First-principles data

cubic monostrontium ruthenate
functional: DFT-r2SCAN
electronic density of states near the Fermi level (within about 0.2 eV): 0.236 states/eV per atom
spin polarization near EF: -63.63 %
highest spin moment of any atom: 1.504 Bohr magnetons
lab value: SrRuO3 (perovskite, Pnma): ordered moment 1.4 μB (for Ru, neutron diffraction)

tetragonal NbBaPO2 in #123
functional: MACE-MPA-0 (machine-learned potential)
lowest ω_opt(Γ) (< 0 if imaginary): -276.8 1/cm

monoclinic MoVTaO8 in #8, P = 5 GPa
functional: DFT-PBEsol
mean atomic volume: 12.9 A^3/atom

Hf3S4Se2, sheet, -1% uniaxial strain in its plane, at right angles to a shortest lattice vector
functional: PBE0@PBE
ionization potential: 6.81 eV

titanium(III) nitride
functional: rVV10
computed electronic band gap: 0.00 eV
lab value: band gap 0 eV (rock-salt (B1), a metal, no gap)

monoclinic Cu2Na2TeO6 in #12, uniaxially strained by +0.5% along [001]
functional: DFT-PBEsol
remark: doubtful
average electron effective mass: 5.00 m₀

tetragonal GaInCdSe4 in #82, (110)-plane biaxial strain: -4.5%
functional: DFT-r2SCAN
mean atomic volume: 25.8 A^3/atom

monoclinic sodium chromium oxide in #12, P = 4 GPa
functional: RPBE
highest spin moment of any atom: 2.703 Bohr magnetons

hafnium(IV) oxide, ultrathin sheet, both in-plane lattice constants changed by +1.2%
functional: WC
EA: 3.26 eV

orthorhombic Zn2SSe in #31
functional: DFT-PBEsol
a: 3.879 Å
b-axis length: 6.728 Å
c-axis lattice parameter: 6.368 Å
density ρ: 4.831 g/cm^3
average nearest-neighbor distance: 2.349 Å

γ-HMnO2 in #14
functional: DFT-PBEsol
average electron effective mass: 1.53 m₀

orthorhombic cesium europium trichloride in #62
functional: PBE+U
total magnetic moment per atom: 1.40 μB/atom